Calculated properties

tetragonal TiGeSb(100) surface [#129], t_film = 5.5 Å by DFT-LDA -> vacuum work function 4.34 eV